First-principles data

formula; system; theory; average length of the stretching bonds [Å]; Cartesian interatomic force constant along the bond [eV/Å²]
Q³ α-cristobalite SiO₂(101) surface (4.9 SiOH nm⁻²); "band of the O-H stretch of OH bonded to Hf (the 2nd highest in wavenumber of 3 such; one mode per cell) at the reacting site before the step Hf-O-H* + GaMe3 → Hf-O-GaMe2* + CH4 (earlier: HfCl4 binds at O-H and loses Cl as HCl, then H2O replaces the grafted group's Cl with OH, releasing HCl (three times)), lateral cell size 1.6 nm²"; r2SCAN+rVV10; 0.959; 51.2